compound; symmetry; system; functional; remark; result
CuMnBiSe3 (100) surface; P21/m, #11; 15.1 Å thick layer; HLE16; not the ground state; largest local spin magnetic moment μ_spin 4.556 μB
Gd2O2Te; I4/mmm, #139; -; PBEsol+SOC; -; "largest local spin magnetic moment μ_spin 6.729 μB; maximum absolute local orbital moment 0.026 μB"
MgMnTeSe; Pmm2, #25; -; PBEsol+U+SOC; -; "largest local spin magnetic moment μ_spin 4.552 μB; maximum absolute local orbital moment 0.008 μB"
CsLi2H6N3; Cmcm, #63; germanium on the nitrogen site (Ge_N) (5-fold site), 1/12 substitution; r2SCAN; doubtful: two programs disagree under PBEsol; largest local spin magnetic moment μ_spin 0.337 μB